According to PBE+D3(BJ), ordered Zn0.5Hg0.5I2 (P-4m2, #115) has a lattice constant a of 4.256 Å, a lattice constant c of 12.52 Å, a density of 5.666 g/cm³, a mean distance to the nearest neighbour of 2.737 Å, a shortest distance from Zn to its first shell of neighbours of 2.649 Å and a longest distance from Zn to its first shell of neighbours of 2.649 Å.